Computed values

[PBEsol] Al2Te3 (aluminum telluride) [I41md]: E_f = -0.37 eV atom⁻¹ [measured: Al2Te3 (phase not stated): formation enthalpy -319 kJ/mol]
[r2SCAN] Fe1 Ir2 Rh1 [I-4m2], pressure: 2 GPa: relative volume variation = -0.678 %